Mg5 S4 Se1 (I-4m2) | LAK | hole mass (harmonic mean over directions) 1.074 m_e
BaSrTi2O6 (Pm), at 6 GPa | BLYP | hole mass (harmonic mean over directions) 1.335 m_e
Br2 Ca1 I1 Rb1 (Pmma), +1.2% [001] uniaxial strain | LDA (remark: doubtful) | hole mass (harmonic mean over directions) 1.025 m_e
MgZnSe2 (P3m1) | MS2 | hole mass (harmonic mean over directions) 0.389 m_e
B1 Ga1 N2 (P3m1) | SCAN | hole mass (harmonic mean over directions) 0.671 m_e
NaSb (P21/c), -0.8% biaxial strain in the (100) plane | PBEsol | hole mass (harmonic mean over directions) 0.782 m_e | energy relative to the unstrained cell 0.577 meV/atom | mean in-plane stress, positive in tension -0.387 GPa
W2SSeTe2 (P3m1) | LDA | hole mass (harmonic mean over directions) 0.832 m_e
Ga5AlAs6 (Cm), -0.75% biaxial strain in the (001) plane | PBE | hole mass (harmonic mean over directions) 0.076 m_e | energy relative to the unstrained cell 1.269 meV/atom | mean in-plane stress, positive in tension -1.135 GPa
Ag1 Cs1 F2 (R-3m) | PBE (remark: doubtful) | hole mass (harmonic mean over directions) 2.652 m_e
Al1 As3 Ga2 (I-4m2) | AM05 | hole mass (harmonic mean over directions) 0.129 m_e | shear modulus (Hill average) 42.35 GPa | Young's modulus (Hill average) 105.3 GPa | Poisson's ratio (Hill average) 0.243 | Vickers hardness (empirical estimate) 6.395 GPa
Ge2 Hf1 O8 Sn1 (Cmm2) | PBEsol | hole mass (harmonic mean over directions) 1.641 m_e | shear modulus (Hill average) 110.5 GPa | Young's modulus (Hill average) 282.8 GPa | Poisson's ratio (Hill average) 0.280 | longitudinal speed of sound in a polycrystal 7.048 km/s
Ge1 O8 Ti1 Zr2 (Cm), biaxially strained by +2% in the (100) plane | TPSS (remark: doubtful) | hole mass (harmonic mean over directions) 6.638 m_e
Li2 O6 Pb1 Te1 (R3) | PBE (remark: doubtful) | hole mass (harmonic mean over directions) 2.607 m_e
Ge2 Si5 (Imma) | PBE | hole mass (harmonic mean over directions) 0.216 m_e
monoclinic LaTaO₄, +1% [010] uniaxial strain | LDA | hole mass (harmonic mean over directions) 1.819 m_e | energy relative to the unstrained cell 0.789 meV/atom | uniaxial stress, positive in tension 2.066 GPa
double perovskite Cs₂NaScCl₆ (Fm-3m) | optB88-vdW (remark: doubtful) | hole mass (harmonic mean over directions) 1.688 m_e